Computed values

Q: What does rev-vdW-DF2 give for CCHCHCHCC adsorbed on Ru(0001)?
A: The shortest bond from adsorbate C to surface Ru is 1.97 Å, the longest C-C bond length within the adsorbate is 1.45 Å and the C-H bond length within the adsorbate is 1.09 Å.